First-principles data

Crystal & Symmetry & System & Theory & Result \\
\hline
trigonal ordered Hf$_{0.25}$Zr$_{0.75}$Zn$_{2}$ & No. 156 & neutral Zr vacancy (next to 3 Hf, 12 Zn and 1 Zr), 36-atom supercell & r2SCAN+D3(BJ) & DOS within ~0.4 eV of E$_{F}$ 0.798 states/eV per atom \\
rhombohedral Cu1 Fe1 Sb1 & No. 166 & Pd at the Cu position (6-fold site), 1 out of 8 & r2SCAN meta-GGA & DOS within ~0.4 eV of E$_{F}$ 0.661 states/eV per atom; degree of spin polarisation around E$_{F}$ -39.69 %; net spin magnetisation per cell 18.27 Bohr magnetons; largest atomic spin magnetic moment 2.466 Bohr magnetons \\
tetragonal Ca1 Cu1 O2 & No. 123 & Ir at the Cu position, 1 out of 8 & DFT-LDA & DOS within ~0.4 eV of E$_{F}$ 0.285 states/eV per atom; degree of spin polarisation around E$_{F}$ -17.28 %; net spin magnetisation per cell 1.958 Bohr magnetons; largest atomic spin magnetic moment 0.985 Bohr magnetons \\
triclinic Al1 As3 In4 N2 & No. 1 & neutral O in an interstitial position, 30-atom supercell & HSE06 hybrid DFT & DOS within ~0.4 eV of E$_{F}$ 0.055 states/eV per atom \\